Simulation summary

tetragonal spinel lithium zinc niobate / r2SCAN meta-GGA / bulk-to-shear modulus ratio 2.38 / longitudinal sound velocity v_L 6.28 km/s / transverse wave speed c_T 3.26 km/s / Debye velocity 3.65 km/s / Debye characteristic temperature 488 K / minimum lattice contribution to the thermal conductivity 1.4 W m⁻¹ K⁻¹
ScTaPt₆ (space group P4/mmm, tetragonal) / r2SCAN meta-GGA / principal component of the electric field gradient at the scandium site 0.54 ×10²¹ V/m² / quadrupole asymmetry parameter for scandium 0.00 / magnitude of e²qQ/h at the Sc site 2.86 MHz / max. NQR freq. (Sc) 0.613 MHz / principal component of the electric field gradient at the tantalum site -1.85 ×10²¹ V/m² / quadrupole asymmetry parameter for tantalum 0.00